Calculated properties

Calculations on Al2SSeTe (P1) (P1 order with 52% unlike pairs) with r²SCAN50 yield a theoretical E_gap of 4.86 eV.

With HSE12s, we obtain for Zr2IClBr4 (Cm, monoclinic) a theoretical E_gap of 1.08 eV.

With PBE0, we obtain for SbAsSe4 (P-1) a theoretical E_gap of 2.19 eV.

With GGA-PBEsol, we obtain for AmCl3 (P63/m) (remark: doubtful) a theoretical E_gap of 0.00 eV.

With N12, we obtain for PtRhNi (P3m1) a theoretical E_gap of 0.00 eV.

With r²SCAN, we obtain for CuK5O2Te (P4/mmm, tetragonal) a theoretical E_gap of 1.44 eV.

Calculations on CsCrSb2S7 (C2) with DFT-LDA yield a theoretical E_gap of 0.65 eV.

With N12-SX, we obtain for C12H12Br2Cl2CuN2 (P-1) (+1.5% biaxial strain in the (001) plane) a theoretical E_gap of 2.96 eV.

With HSE, we obtain for BaMgAgGa (R3m) (+3.6% uniaxial strain along [0001]) a theoretical E_gap of 0.00 eV.

With HSE, we obtain for Ga4AsSb3 (I-42m) a theoretical E_gap of 0.78 eV. In the lab, GaAs0.25Sb0.75 (alloy, F-43m) shows a band gap of 0.68 eV (polycrystal, 300 K, optical).

With GGA-PBEsol, we obtain for ZrCr6Ge6 (P6/mmm) a theoretical E_gap of 0.00 eV.

Calculations on PbTe3 (P4/nmm, tetragonal) with DFT-LDA yield a theoretical E_gap of 0.00 eV.

Calculations on AlB2N3 (P-3m1) with r²SCAN+D3(BJ) yield a theoretical E_gap of 0.51 eV.

Calculations on SnTiSSe3 (Cm, monoclinic) (biaxial ε_∥ = +2%, (100) plane) with r²SCAN yield a theoretical E_gap of 0.00 eV.

Calculations on Pd2Pt2La2P3 (I-4m2, tetragonal) with r²SCAN+SOC yield a theoretical E_gap of 0.00 eV.

Calculations on AuH4WNTe4 (I-4, tetragonal) with HSE06+D3 yield a theoretical E_gap of 0.99 eV.